Computed values

1. Mg<sub>2</sub>RhIn (No. 63): PBEsol ΔE<sub>f</sub> -0.3 eV atom⁻¹
2. ordered Na<sub>0.5</sub>Li<sub>0.5</sub>O (No. 194): SevenNet-0 (machine-learned potential) ΔE<sub>f</sub> -1.3 eV atom⁻¹
3. ordered Cs<sub>0.5</sub>Li<sub>0.5</sub>I (No. 71): PBEsol ΔE<sub>f</sub> -1.5 eV atom⁻¹
4. SrRu<sub>2</sub>GeP (No. 107): r2SCAN ΔE<sub>f</sub> -0.8 eV atom⁻¹
5. HfFe<sub>5</sub> (No. 216): LDA (remark: doubtful: it includes the strain energy of another functional's geometry) ΔE<sub>f</sub> -0.1 eV atom⁻¹
6. BiTeSe<sub>4</sub> (No. 2): rVV10 ΔE<sub>f</sub> -0.1 eV atom⁻¹
7. CaMg2Ir (Cmcm): HSE06 (remark: doubtful: it includes the strain energy of another functional's geometry) ΔE<sub>f</sub> -0.4 eV atom⁻¹
8. IrCo<sub>2</sub>Al (No. 123): r2SCAN ΔE<sub>f</sub> -0.1 eV atom⁻¹
9. CaVAs<sub>2</sub>O<sub>8</sub> (No. 12): PBEsol ΔE<sub>f</sub> -1.9 eV atom⁻¹
10. SrInAlGe<sub>2</sub> (No. 156): PET-MAD-S 1.6 (machine-learned potential) ΔE<sub>f</sub> -0.4 eV atom⁻¹
11. In<sub>2</sub>PBi (No. 122): r2SCAN ΔE<sub>f</sub> -0.2 eV atom⁻¹
12. GaAlPSb (No. 8): PBEsol ΔE<sub>f</sub> -0.2 eV atom⁻¹
13. Ta4Mo (I4/mmm): PET-OMAD-S (machine-learned potential) ΔE<sub>f</sub> -0.1 eV atom⁻¹
14. NaAgGa<sub>2</sub>Se<sub>4</sub> (No. 82): r2SCAN ΔE<sub>f</sub> -0.8 eV atom⁻¹
15. IrFe<sub>3</sub>Ru<sub>5</sub> (No. 44): HSE06 (remark: doubtful: it includes the strain energy of another functional's geometry) ΔE<sub>f</sub> 0.1 eV atom⁻¹
16. Ba6SrCa5Mg4 (C2/m): PET-MAD-S 1.6 (machine-learned potential) ΔE<sub>f</sub> 0.0 eV atom⁻¹
17. Mg<sub>2</sub>Pd<sub>2</sub>Pt<sub>4</sub>B (No. 139): HSE06 (remark: doubtful: it includes the strain energy of another functional's geometry) ΔE<sub>f</sub> -0.8 eV atom⁻¹
18. Nb<sub>3</sub>AsP<sub>2</sub> (No. 43): MACE-MPA-0 (machine-learned potential) ΔE<sub>f</sub> -0.9 eV atom⁻¹
19. BiSb<sub>3</sub>TeS<sub>5</sub> (No. 6): PBEsol ΔE<sub>f</sub> -0.2 eV atom⁻¹
20. MnFe<sub>5</sub>Co<sub>2</sub>Ni<sub>2</sub> (No. 99): PET-OMat-S (machine-learned potential) ΔE<sub>f</sub> 0.0 eV atom⁻¹
21. BaPdO3 (P63mc): HSE06 ΔE<sub>f</sub> -1.5 eV atom⁻¹
22. Mg<sub>3</sub>CuO<sub>4</sub> (No. 221): PBEsol ΔE<sub>f</sub> -2.3 eV atom⁻¹
23. Ca<sub>4</sub>MgTeS<sub>4</sub> (No. 71): r2SCAN ΔE<sub>f</sub> -2.1 eV atom⁻¹
24. Cd4ZnSSe4 (R3m): PET-MAD-S 1.6 (machine-learned potential) ΔE<sub>f</sub> -0.8 eV atom⁻¹
25. Ba<sub>5</sub>SrTi<sub>4</sub>O<sub>14</sub> (No. 38): SevenNet-0 (machine-learned potential) ΔE<sub>f</sub> -3.1 eV atom⁻¹
26. TaNb<sub>2</sub>VS<sub>10</sub> (No. 6): r2SCAN+D3(BJ)+SOC ΔE<sub>f</sub> -0.8 eV atom⁻¹
27. AgLiCdSiSe<sub>4</sub> (No. 82): HSE06 ΔE<sub>f</sub> -0.7 eV atom⁻¹
28. Ag<sub>6</sub>AsPSe<sub>8</sub> (No. 6): PBEsol ΔE<sub>f</sub> 0.0 eV atom⁻¹
29. Ba<sub>2</sub>CoVO<sub>6</sub> (No. 225): PBEsol (remark: doubtful: the run may have ended in a false, metastable or unconverged electronic or spin state) ΔE<sub>f</sub> -2.4 eV atom⁻¹
30. TaRuCo (No. 194): r2SCAN ΔE<sub>f</sub> -0.2 eV atom⁻¹
31. Ni<sub>2</sub>AuGa (No. 51): MACE-MPA-0 (machine-learned potential) ΔE<sub>f</sub> -0.2 eV atom⁻¹
32. MoWB (P4/mbm): PBEsol ΔE<sub>f</sub> -0.3 eV atom⁻¹